Simulation summary

tetragonal ordered CaGa0.5Al0.5 (P4/mmm) by r2SCAN → L* 80, CIELAB red-green coordinate a* 10, CIELAB b* -2, C* 11
tetragonal ordered Mg0.2Zn0.8Cu (P4/mmm) by r2SCAN → L* 81, CIELAB red-green coordinate a* 22, CIELAB b* 8, C* 23
tetragonal ordered CsYbSb0.5P0.5 (P4mm) by r2SCAN+rVV10 → L* 55, CIELAB red-green coordinate a* 1, CIELAB b* -9, C* 9
tetragonal V5S4 (I4/m) by r2SCAN → L* 75, CIELAB red-green coordinate a* 1, CIELAB b* 1, C* 2